First-principles data

At the r2SCAN+rVV10 level, La3PTe2 in C2/c shows an ω_p of 3.38 eV, a Fermi-surface rms average of v_F of 5.48 ×10⁵ m/s, a ρ·λ of 24.6 ×10⁻¹⁶ Ω m², an ω_p,min of 2.94 eV, a largest intraband plasma frequency of 3.69 eV and a product of resistivity and electron mean free path along the most favourable axis of 21.2 ×10⁻¹⁶ Ω m².
At the r2SCAN meta-GGA level, Al3Fe3V2 in Immm shows an ω_p of 2.80 eV, a Fermi-surface rms average of v_F of 2.85 ×10⁵ m/s, a ρ·λ of 19.7 ×10⁻¹⁶ Ω m², an ω_p,min of 0.89 eV, a largest intraband plasma frequency of 3.87 eV and a product of resistivity and electron mean free path along the most favourable axis of 10.8 ×10⁻¹⁶ Ω m².
According to r2SCAN meta-GGA, La2AgSn8 in P4/mmm has an ω_p of 4.87 eV, a Fermi-surface rms average of v_F of 7.18 ×10⁵ m/s, a ρ·λ of 16.2 ×10⁻¹⁶ Ω m², an ω_p,min of 4.63 eV, a largest intraband plasma frequency of 4.98 eV and a product of resistivity and electron mean free path along the most favourable axis of 16.0 ×10⁻¹⁶ Ω m².
At the r2SCAN meta-GGA level, NiRh2 in P4/nmm shows an ω_p of 6.90 eV, a Fermi-surface rms average of v_F of 4.49 ×10⁵ m/s, a ρ·λ of 5.09 ×10⁻¹⁶ Ω m², an ω_p,min of 5.70 eV, a largest intraband plasma frequency of 7.43 eV and a product of resistivity and electron mean free path along the most favourable axis of 4.31 ×10⁻¹⁶ Ω m².
According to r2SCAN meta-GGA, BFe2 in Fddd has an ω_p of 3.70 eV, a Fermi-surface rms average of v_F of 2.96 ×10⁵ m/s, a ρ·λ of 13.1 ×10⁻¹⁶ Ω m², an ω_p,min of 3.37 eV, a largest intraband plasma frequency of 3.91 eV and a product of resistivity and electron mean free path along the most favourable axis of 11.5 ×10⁻¹⁶ Ω m².
According to r2SCAN meta-GGA, Au6GaGe2 in C2/m has an ω_p of 5.82 eV, a Fermi-surface rms average of v_F of 8.49 ×10⁵ m/s, a ρ·λ of 12.8 ×10⁻¹⁶ Ω m², an ω_p,min of 4.98 eV, a largest intraband plasma frequency of 6.23 eV and a product of resistivity and electron mean free path along the most favourable axis of 11.1 ×10⁻¹⁶ Ω m².
According to r2SCAN meta-GGA, Ag2AlSc in Fm-3m has an ω_p of 4.90 eV, a Fermi-surface rms average of v_F of 6.65 ×10⁵ m/s and a ρ·λ of 14.2 ×10⁻¹⁶ Ω m².
At the r2SCAN meta-GGA level, La2Pd8Sb in Amm2 shows an ω_p of 2.89 eV, a Fermi-surface rms average of v_F of 4.22 ×10⁵ m/s, a ρ·λ of 26.8 ×10⁻¹⁶ Ω m², an ω_p,min of 2.21 eV, a largest intraband plasma frequency of 3.66 eV and a product of resistivity and electron mean free path along the most favourable axis of 17.2 ×10⁻¹⁶ Ω m².
According to r2SCAN meta-GGA, CaPd2Pt in R-3m has an ω_p of 3.20 eV, a Fermi-surface rms average of v_F of 3.25 ×10⁵ m/s, a ρ·λ of 17.5 ×10⁻¹⁶ Ω m², an ω_p,min of 2.87 eV, a largest intraband plasma frequency of 3.35 eV and a product of resistivity and electron mean free path along the most favourable axis of 15.8 ×10⁻¹⁶ Ω m².
At the r2SCAN meta-GGA level, ScGa3Al2 in Cmmm shows an ω_p of 5.51 eV, a Fermi-surface rms average of v_F of 8.15 ×10⁵ m/s, a ρ·λ of 14.3 ×10⁻¹⁶ Ω m², an ω_p,min of 5.06 eV, a largest intraband plasma frequency of 6.04 eV and a product of resistivity and electron mean free path along the most favourable axis of 12.7 ×10⁻¹⁶ Ω m².
According to r2SCAN meta-GGA, In2IrSr2 in C2/m has an ω_p of 3.03 eV, a Fermi-surface rms average of v_F of 4.25 ×10⁵ m/s, a ρ·λ of 25.0 ×10⁻¹⁶ Ω m², an ω_p,min of 1.90 eV, a largest intraband plasma frequency of 4.03 eV and a product of resistivity and electron mean free path along the most favourable axis of 14.5 ×10⁻¹⁶ Ω m².
At the r2SCAN meta-GGA level, Ca2Ga3Ni in P63/mmc shows an ω_p of 3.88 eV, a Fermi-surface rms average of v_F of 5.65 ×10⁵ m/s, a ρ·λ of 19.3 ×10⁻¹⁶ Ω m², an ω_p,min of 3.24 eV, a largest intraband plasma frequency of 4.17 eV and a product of resistivity and electron mean free path along the most favourable axis of 17.6 ×10⁻¹⁶ Ω m².
At the r2SCAN meta-GGA level, Ca5Pt2Ag in I4/mcm shows an ω_p of 2.89 eV, a Fermi-surface rms average of v_F of 3.69 ×10⁵ m/s, a ρ·λ of 23.6 ×10⁻¹⁶ Ω m², an ω_p,min of 2.89 eV, a largest intraband plasma frequency of 2.90 eV and a product of resistivity and electron mean free path along the most favourable axis of 23.1 ×10⁻¹⁶ Ω m².
At the r2SCAN+rVV10 level, As3CSe3Y8 in R-3m shows an ω_p of 3.04 eV, a Fermi-surface rms average of v_F of 4.41 ×10⁵ m/s, a ρ·λ of 26.2 ×10⁻¹⁶ Ω m², an ω_p,min of 3.02 eV, a largest intraband plasma frequency of 3.07 eV and a product of resistivity and electron mean free path along the most favourable axis of 25.9 ×10⁻¹⁶ Ω m².
According to r2SCAN+rVV10, NbTe3Zr in C2/m has an ω_p of 1.86 eV, a Fermi-surface rms average of v_F of 3.55 ×10⁵ m/s, a ρ·λ of 53.3 ×10⁻¹⁶ Ω m², an ω_p,min of 0.92 eV, a largest intraband plasma frequency of 2.79 eV and a product of resistivity and electron mean free path along the most favourable axis of 24.6 ×10⁻¹⁶ Ω m².
At the r2SCAN meta-GGA level, AlPt6Ti in P4/mmm shows an ω_p of 3.40 eV, a Fermi-surface rms average of v_F of 3.64 ×10⁵ m/s, a ρ·λ of 17.0 ×10⁻¹⁶ Ω m², an ω_p,min of 3.38 eV, a largest intraband plasma frequency of 3.43 eV and a product of resistivity and electron mean free path along the most favourable axis of 16.9 ×10⁻¹⁶ Ω m².
At the r2SCAN meta-GGA level, NbCo in R-3m shows an ω_p of 2.08 eV, a Fermi-surface rms average of v_F of 1.62 ×10⁵ m/s, a ρ·λ of 20.4 ×10⁻¹⁶ Ω m², an ω_p,min of 1.53 eV, a largest intraband plasma frequency of 2.30 eV and a product of resistivity and electron mean free path along the most favourable axis of 17.1 ×10⁻¹⁶ Ω m².
According to r2SCAN meta-GGA, NiRhGa2 in P4/mmm has an ω_p of 6.40 eV, a Fermi-surface rms average of v_F of 7.77 ×10⁵ m/s, a ρ·λ of 10.2 ×10⁻¹⁶ Ω m², an ω_p,min of 5.28 eV, a largest intraband plasma frequency of 8.19 eV and a product of resistivity and electron mean free path along the most favourable axis of 6.32 ×10⁻¹⁶ Ω m².
At the r2SCAN meta-GGA level, Ba2NiAgN in P4/mmm shows an ω_p of 3.29 eV, a Fermi-surface rms average of v_F of 4.85 ×10⁵ m/s, a ρ·λ of 22.9 ×10⁻¹⁶ Ω m², an ω_p,min of 2.86 eV, a largest intraband plasma frequency of 4.02 eV and a product of resistivity and electron mean free path along the most favourable axis of 14.5 ×10⁻¹⁶ Ω m².
According to r2SCAN meta-GGA, Pt8Y3Zn in R3m has an ω_p of 3.38 eV, a Fermi-surface rms average of v_F of 4.05 ×10⁵ m/s, a ρ·λ of 18.8 ×10⁻¹⁶ Ω m², an ω_p,min of 3.29 eV, a largest intraband plasma frequency of 3.55 eV and a product of resistivity and electron mean free path along the most favourable axis of 17.7 ×10⁻¹⁶ Ω m².
At the r2SCAN meta-GGA level, RuSn2Ti6 in P-62m shows an ω_p of 2.27 eV, a Fermi-surface rms average of v_F of 1.89 ×10⁵ m/s, a ρ·λ of 19.9 ×10⁻¹⁶ Ω m², an ω_p,min of 1.44 eV, a largest intraband plasma frequency of 3.36 eV and a product of resistivity and electron mean free path along the most favourable axis of 10.1 ×10⁻¹⁶ Ω m².
At the r2SCAN+U level, Ba3Fe3O8 in Amm2 shows an ω_p of 0.20 eV, a Fermi-surface rms average of v_F of 0.70 ×10⁵ m/s, an ω_p,min of 0.01 eV, a largest intraband plasma frequency of 0.24 eV, a product of resistivity and electron mean free path along the most favourable axis of 616 ×10⁻¹⁶ Ω m² and a transport spin polarization P_t of 100 %.
At the r2SCAN meta-GGA level, B4Pt6Sr in P-3m1 shows an ω_p of 4.22 eV, a Fermi-surface rms average of v_F of 6.20 ×10⁵ m/s, a ρ·λ of 17.9 ×10⁻¹⁶ Ω m², an ω_p,min of 4.13 eV, a largest intraband plasma frequency of 4.37 eV and a product of resistivity and electron mean free path along the most favourable axis of 16.8 ×10⁻¹⁶ Ω m².
At the r2SCAN meta-GGA level, InIr2Ta2 in P4/mbm shows an ω_p of 3.68 eV, a Fermi-surface rms average of v_F of 4.40 ×10⁵ m/s, a ρ·λ of 17.1 ×10⁻¹⁶ Ω m², an ω_p,min of 3.34 eV, a largest intraband plasma frequency of 4.27 eV and a product of resistivity and electron mean free path along the most favourable axis of 13.0 ×10⁻¹⁶ Ω m².
According to r2SCAN meta-GGA, PdPt4Ta in C2/m has an ω_p of 4.10 eV, a Fermi-surface rms average of v_F of 4.29 ×10⁵ m/s, a ρ·λ of 14.4 ×10⁻¹⁶ Ω m², an ω_p,min of 3.64 eV, a largest intraband plasma frequency of 4.69 eV and a product of resistivity and electron mean free path along the most favourable axis of 12.8 ×10⁻¹⁶ Ω m².
According to r2SCAN meta-GGA, S5Ta3 in P1 has an ω_p of 0.48 eV, a Fermi-surface rms average of v_F of 1.79 ×10⁵ m/s, a ρ·λ of 437 ×10⁻¹⁶ Ω m², an ω_p,min of 0.34 eV, a largest intraband plasma frequency of 0.59 eV and a product of resistivity and electron mean free path along the most favourable axis of 313 ×10⁻¹⁶ Ω m².
According to r2SCAN meta-GGA, B2 PtZr has an ω_p of 6.93 eV, a Fermi-surface rms average of v_F of 6.07 ×10⁵ m/s and a ρ·λ of 6.45 ×10⁻¹⁶ Ω m².
At the r2SCAN meta-GGA level, Ba2LuO4 in I4/mmm shows an ω_p of 1.73 eV, a Fermi-surface rms average of v_F of 1.75 ×10⁵ m/s, a ρ·λ of 33.6 ×10⁻¹⁶ Ω m², an ω_p,min of 1.16 eV, a largest intraband plasma frequency of 1.96 eV and a product of resistivity and electron mean free path along the most favourable axis of 30.1 ×10⁻¹⁶ Ω m².
At the r2SCAN+rVV10 level, La2PtTe in P63/mmc shows an ω_p of 1.56 eV, a Fermi-surface rms average of v_F of 3.09 ×10⁵ m/s, a ρ·λ of 66.0 ×10⁻¹⁶ Ω m², an ω_p,min of 1.08 eV, a largest intraband plasma frequency of 1.75 eV and a product of resistivity and electron mean free path along the most favourable axis of 53.5 ×10⁻¹⁶ Ω m².
According to r2SCAN meta-GGA, GaGe3La4 in Pmm2 has an ω_p of 2.31 eV, a Fermi-surface rms average of v_F of 3.54 ×10⁵ m/s, a ρ·λ of 34.9 ×10⁻¹⁶ Ω m², an ω_p,min of 0.87 eV, a largest intraband plasma frequency of 3.56 eV and a product of resistivity and electron mean free path along the most favourable axis of 15.0 ×10⁻¹⁶ Ω m².
According to r2SCAN meta-GGA, Sr2Pd5Cu5 in Pmmm has an ω_p of 4.51 eV, a Fermi-surface rms average of v_F of 6.62 ×10⁵ m/s, a ρ·λ of 16.8 ×10⁻¹⁶ Ω m², an ω_p,min of 4.32 eV, a largest intraband plasma frequency of 4.62 eV and a product of resistivity and electron mean free path along the most favourable axis of 16.1 ×10⁻¹⁶ Ω m².
At the r2SCAN meta-GGA level, AgPuS4Ti in Imma shows an ω_p of 0.56 eV, a Fermi-surface rms average of v_F of 0.87 ×10⁵ m/s, a ρ·λ of 178 ×10⁻¹⁶ Ω m², an ω_p,min of 0.45 eV, a largest intraband plasma frequency of 0.71 eV and a product of resistivity and electron mean free path along the most favourable axis of 137 ×10⁻¹⁶ Ω m².